First-principles data

Compound, Space group, Case, Theory, Remark, Result
monoclinic ordered NiGe₀.₅Si₀.₅, P2₁/m, -, RPBE, +0.46 eV on another face, adsorption energy of O by RPBE -0.02 eV
Co2NiPt4Cu2, P-3m1, "(0001) surface, slab: large", RPBE, -, adsorption energy of O by RPBE 2.39 eV; adsorption energy of OOH by RPBE 4.39 eV; adsorption energy of O less that of OOH by RPBE -2.01 eV
monoclinic Co₃Pt, P2₁/m, "(100)-oriented surface, slab: large", RPBE, -, adsorption energy of O by RPBE -0.34 eV
tetragonal EuNi₂As₂, P4/nmm, (100)-oriented surface, RPBE, -, adsorption energy of O by RPBE -0.52 eV; adsorption energy of CO by RPBE -1.31 eV; adsorption energy of O less that of CO by RPBE 0.80 eV